DFT results

crystal  space group  case  method  ionisation energy [eV]
In2 Po5  #12  two-dimensional (2D) nanosheet, N = 2 layers  r2SCAN+D4  4.75
rubidium bisulfide (RbHS)  #11  (0 1 0) surface, 20.2-Å-thick slab  HLE17  5.72
Cs3AgF4  Immm  (100) surface, 6.0 Å film  WC  2.62
O3 Sr1 V1 (0 1 0)  #11  4.0-Å-thick slab  r²SCAN  3.20